As₂Se₃ in R3̄m by r²SCAN+rVV10 => density 5.56 g/cm³, energy above competing phases 36 meV/atom, cohesive energy 2.95 eV/atom [lab value: As2Se3 (amorphous): density 4.62 g/cm³ (290 K); As2Se3 (phase not stated): cohesive energy 2.93 eV per atom (heats of formation)]